DFT results

| Formula | Symmetry | System | Theory | Remark | Result |
|---|---|---|---|---|---|
| RbGdTe4 | P4/nbm | Zr on the Gd site (Zr_Gd), 1 of 4 replaced | SevenNet-0+D3(BJ) (machine-learned potential) | - | substitution energy E_sub 1.0 eV |
| Sn3Ge3S4Te2 | Cm | - | DFT (r2SCAN) | - | computed band gap 0.2 eV |
| YSc3Zn8 | P3m1 | neutral Zn-on-Sc antisite (Zn_Sc) (next to 3 Sc, 1 Y and 12 Zn), pure-element reservoirs, 36-atom supercell | DFT (LDA) | doubtful: it includes the strain energy of another functional's geometry | formation enthalpy 1.1 eV |
| MgZrTiO5(0 0 1) | C2/m | film 10.2 angstroms in thickness | DFT (r2SCAN) | - | surface energy 1.7 J/m2 |
| Sr2MgBi2(1 1 0) | Cmc2_1 | film 14.1 angstroms in thickness | optPBE-vdW | - | ionization potential 3.3 eV |
| BaCu3O4 | Cmmm | Ge substituting for Cu (site 2 of 2), 1 in 12 | r2SCAN+D3(BJ)-ATM | doubtful: the moment doesn't fit the electron count, so bands are partly filled on this k-mesh | total spin magnetic moment of the cell 4.193 μB; highest spin moment of any atom 0.583 μB |
| Bi2SbTe | R-3m | - | DFT (r2SCAN) | - | density of electronic states g(E) within roughly 0.2 eV on either side of the Fermi level 0.626 states/eV per atom; average Fermi velocity 10.16 10⁵ m/s |
| Sc2InAl3N6 | P-3m1 | neutral Sc-on-Al antisite (site 2 of 2), 48-atom cell | DFT-PBEsol | - | computed maximum bandgap in the neighbourhood of the Fermi energy 1.086 eV; computed energy separation between the highest filled and lowest empty states 1.086 eV |
| Sc4RhPd3(1 1 0) | P4/mmm | film 4.5 angstroms in thickness | hybrid DFT (HSE06) | - | E_vac − E_F 3.4 eV |
| La2RhAgBi4 | P-4m2 | neutral La-on-Ag antisite (La_Ag), pure-element reservoirs, 32-atom supercell | DFT (r2SCAN) | doubtful: the cell's symmetry or starting geometry may have kept it from a lower structure | formation enthalpy -0.4 eV |
| SrIr2As2 | I4/mmm | Sn on the As site (Sn_As), 1 of 10 replaced | DFT (r2SCAN) | - | unit-cell parameter a 4.077 angstrom; c-axis lattice parameter 12.31 angstrom; avg. dopant–NN distance (4 neighbors) 2.646 angstrom; volume change per atom 1.536 % |
| Ti4SiCN | Cmc21 | - | DFT (r2SCAN) | - | theoretical density 4.710 g/cm3; average nearest-neighbour interatomic distance 2.158 angstrom; unit-cell parameter a 3.132 angstrom; b-axis lattice constant 10.26 angstrom; c-axis lattice parameter 10.78 angstrom; average nearest-neighbor distance around N (CN = 6) 2.124 angstrom |